At the TASK level, the (100) face of cerium ruthenium phosphide CeRu₂P₂ (I4/mmm, #139) (6.0 Å thick film) (remark: doubtful: the cell's symmetry or starting geometry may have kept it from a lower structure) shows a workfunction of 3.78 eV.

According to r2SCAN+SOC, the (100) face of CaIrGa₃ intermetallic (I4mm, #107) (8.4 Å thick film) has a workfunction of 3.60 eV.

According to PBEsol, the (100) face of calcium platinum germanide Ca₂Pt₂Ge (Fdd2, #43) (9.7 Å thick film) has a workfunction of 3.56 eV.

According to r²SCAN, the (100) face of niobium molybdenum germanide NbMoGe₄ (C2/m, #12) (12.5 Å thick film) has a workfunction of 4.28 eV.

According to PBEsol, the (100) surface of CsVS2 (C2/c) (10.2 Å film) has a workfunction of 3.30 eV.

According to r2SCAN+D3(BJ), a sheet of TaSn2Se6 (C2/m) (2 layers) has a workfunction of 5.34 eV.

According to PBEsol, the (010) surface of RhCu5Al6 (Cmmm) (6.3 Å film) (remark: doubtful) has a workfunction of 4.65 eV.

At the r2SCAN+rVV10 level, the (010) face of Sc₃AsTe (P2₁/m, #11) (7.9 Å thick film) shows a workfunction of 3.59 eV.

According to r²SCAN, the (100) face of Y₂Cu₂Ga intermetallic (Immm, #71) (4.1 Å thick film) has a workfunction of 3.22 eV.

According to HSE06, the (110) face of CoCu₈ intermetallic (I4/mmm, #139) (10.6 Å thick film) has a workfunction of 4.42 eV.

According to HSE06, the (100) face of hafnium zirconium vanadium nitride Hf₂Zr₂VN₅ (C2/m, #12) (13.7 Å thick film) (remark: doubtful) has a workfunction of 4.05 eV.

At the rMS-RPBEl level, the (110) face of tantalum vanadium tungsten silicide TaVWSi₆ (Fmm2, #42) (7.9 Å thick film) shows a workfunction of 4.63 eV.

At the mBEEF level, the (100) face of LaPtPdGa₂ intermetallic (P4/nmm, #129) (6.5 Å thick film) shows a workfunction of 3.88 eV.

At the HSE06 level, the (001) face of barium gold oxide Ba₂AuO₄ (I4/mmm, #139) (19.3 Å thick film) (remark: doubtful) shows a workfunction of 3.12 eV.

According to PBEsol, the (110) face of Heusler TiPd₂Al (Fm-3m, #225) (10.9 Å thick film) has a workfunction of 4.34 eV.

According to r²SCAN, the (001) face of SrPtIn intermetallic (P2₁3, #198) (14.0 Å thick film) has a workfunction of 3.57 eV.